DFT (r2SCAN) predicts that La2CoRu3 (R-3m) (remark: elastically unstable) has a 11 component of the elastic stiffness tensor in Voigt notation of 154 GPa, a 12 component of the elastic stiffness tensor in Voigt notation of 154 GPa, a 13 component of the elastic stiffness tensor in Voigt notation of 95.4 GPa, a 33 component of the elastic stiffness tensor in Voigt notation of 169 GPa, a 44 component of the elastic stiffness tensor in Voigt notation of 20.8 GPa and a 14 component of the elastic stiffness tensor in Voigt notation of 6.1 GPa. DFT (r2SCAN) gives Sn6AgSr2 (Amm2) a hyperbolic spectral bandwidth Δ(ħω) of 0.13 eV and a mean imaginary dielectric constant ε₂ due to interband transitions at wavelengths of 800 to 2500 nm of 34. hybrid DFT (HSE06) predicts that In2Ba5Sb6 (Pbam) has a calculated band-gap energy of 0.45 eV. DFT (r2SCAN) predicts that Sc2Ag3YTe6 (C2/m) has a non-SOC r2SCAN band gap of 0.73 eV. r²SCAN+rVV10 predicts that C10H4Cl6N2 (C2/c) has a hole effective mass along the b axis of 0.98 m0 and a hole effective mass along the c axis of 6.0 m0. DFT (r2SCAN) gives Ti5Sb3P (P63/mcm) a 400–700 nm absorption cross section per volume of a sphere in water in the small-particle limit of 15 μm²/μm³ and a 700–1350 nm absorption cross section per volume of a sphere in water in the small-particle limit of 5.4 μm²/μm³. r²SCAN+rVV10 gives ScCaRbCl6 (P-31c) a me* in the ab plane of 40 m0. DFT (r2SCAN) gives AuCu3Pd2 (Cmmm) a density of states at the Fermi level with spin-orbit coupling of 0.25 per eV per atom.